Computed values

Task: estimate the r²SCAN result for Co2Sn3Zr3 [Cmcm].
Answer: magnetic moment per atom 0.00 μB per atom

Q: What does r²SCAN give for CaLa14Mg [P4/mmm]?
A: The magnetic moment per atom is 0.00 μB per atom.